Computed values

bare Rh(111), surface Rh atom (bonded to 9 Rh, and to Mg of the adsorbate; level with the adsorbate-free surface's top heavy atom; one of 2 alike) beside intact adsorbed MgCp2, coverage 1.01 per nm²; PBEsol ΔSCF on r2SCAN+rVV10 geometries (remark: its lab check passed, but had no case like this; partly dissociated, with a bond stretched by over 18%; at best metastable, as a reacted form is lower); Rh 3d5/2 binding energy (referenced to the Fermi level, calibrated to one measured line) 306.72 eV; binding energy offset of the rhodium 3d5/2 photoemission peak from the substrate's own peak -0.50 eV